First-principles data

## rock-salt MgO with 1 Nb and 3 Li on Mg sites in a 16-formula-unit supercell, lowest arrangement found, stress-free, space group Fmm2
r²SCAN+rVV10 results
remark: not checked against measurements
average length of the bonds to lithium: 2.143 Å
minimum Li bond distance d_min: 2.039 Å
ECN of Li: 5.7
largest deviation of Li from its ideal lattice site: 0.15 Å
average length of the bonds to magnesium: 2.087 Å
minimum Mg bond distance d_min: 2.007 Å